Computed values

rev-vdW-DF2 predicts that the band of the bend of GeH bonded to three Si (2 modes per cell) at the reacting site after the step SnH4(g) → SnH3* + H* (at neighbouring atoms of two dimers in one row (bare Ge and bare Ge)) on silicon (001) (clean, 2x1 reconstruction) (simulation cell of 2.4 nm²) (remark: not checked against measurements; the product may have lower forms) has an IR intensity per cell with the field normal to the surface of 0.3 km/mol. PBEsol predicts that the band of the bend of OH bonded to Si (mixed with the Si-O stretch of OH bonded to Si; motion of the slab's own bonds; the higher in wavenumber of 2 such; one mode per cell) at the reacting site after the step O-HfCl3* + iPrOH → O-HfCl2(OiPr)* + HCl (earlier: HfCl4 binds at O-H and loses Cl as HCl) on α-cristobalite SiO2(101) with 4.9 single silanols per nm² (1.6 nm² cell) (remark: not checked against measurements; another conformer than in r2SCAN+rVV10; the product may have lower forms; rough, from few k-points) has a total in-plane IR intensity per cell (both components added) of 44 km/mol. rev-vdW-DF2 gives the band of the O-H stretch of hydrogen-bonded OH bonded to two Zn (one mode per cell) at the reacting site after the step O-H* + Si(OEt)4 → O-Si(OEt)3* + EtOH on a-InGaZnO₄ with 6.9 surface OH sites per nm² (simulation cell of 1.2 nm²) (remark: not checked against measurements; one small patch, and a learned potential made the glass; the product may have lower forms) an IR intensity per cell with the field normal to the surface of 110 km/mol. PBEsol predicts that the band of the Hf-N stretch of N bonded to two C and Hf (mixed with the rock of CH3 bonded to N; 2 modes per cell) at the reacting site after the step N-H* + Hf(NMe2)4 → N-Hf(NMe2)3* + HNMe2 on β-Si3N4(10-10) with 4.5 NH2 and 4.5 NH per nm² (1.3 nm² cell) (remark: not checked against measurements; the product may have lower forms; less sure, as it couples to atoms that were held) has an IR intensity per cell with the field normal to the surface of 11 km/mol. PBEsol gives the band of the antisymmetric Hf-O stretch of O bonded to three Hf and Mo (mixed with the symmetric Mo-F stretch of F bonded to Hf and Mo; the 2nd highest in wavenumber of 3 such; one mode per cell) at the reacting site after the step O-MoF5* + H2O → O-MoF4(OH)* + HF (earlier: MoF6 binds at O-H and loses F as HF) on hydroxylated (1̄11) surface of monoclinic HfO₂ with 2.3 terminal OH/nm² and 2.3 bridging OH/nm² (simulation cell of 1.3 nm²) (remark: not checked against measurements; other bonds also changed, which the equation doesn't show; the product may have lower forms; rough, from few k-points) a total in-plane IR intensity per cell (both components added) of 18 km/mol. rev-vdW-DF2 gives the band of the bend of SiH bonded to three Mo (the lower in wavenumber of 2 such; one mode per cell) at the reacting site after the step SiH4 → SiH3* + H* on clean (110) surface of molybdenum (simulation cell of 1.1 nm²) (remark: not checked against measurements; the product may have lower forms) an IR intensity per cell with the field normal to the surface of 1.1 km/mol. PBEsol gives the band of the Ge-Si stretch of SiH3 bonded to Ge (one mode per cell) at the reacting site after the step SiH4(g) → SiH3* + H* (at the two atoms of one dimer (bare Ge and bare Ge)) on otherwise Cl-covered Ge(001)-2×1 (2.6 nm² cell) (remark: not checked against measurements; the product may have lower forms; rough, from few k-points) a total in-plane IR intensity per cell (both components added) of 0.6 km/mol. r²SCAN+rVV10 gives the band of the Ge-H stretch of GeH bonded to Ge and two Si (one mode per cell) at the reacting site before the step O-H* + MoO2Cl2 → O-MoO2Cl* + HCl on Si₀.₅Ge₀.₅(100), dimers OH-terminated on Si and H-terminated on Ge, alternating sides along the row (simulation cell of 1.2 nm²) (remark: not checked against measurements; one random arrangement of the alloy) an IR intensity per cell with the field normal to the surface of 26 km/mol. r²SCAN+rVV10 gives the band of the C-H stretch of CH3 bonded to Ru and Si (the lower in wavenumber of 2 such; 2 modes per cell) at the reacting site before the step SiMe3* → SiMe2* + Me* (earlier: SiMe3(NMe2) dissociates at its bond to NMe2) on clean (0001) surface of ruthenium (simulation cell of 1.0 nm²) (remark: not checked against measurements) an IR intensity per cell with the field normal to the surface of 0.3 km/mol. PBEsol gives the band of the O-H stretch of hydrogen-bonded OH bonded to Si (9 modes per cell) at the reacting site before the step O-H* + MoO2Cl2 → O-MoO2Cl* + HCl on 4H-SiC(0001):OH (1 OH per top Si) (simulation cell of 1.0 nm²) (remark: not checked against measurements; an idealized termination) an IR intensity per cell with the field normal to the surface of 83 km/mol.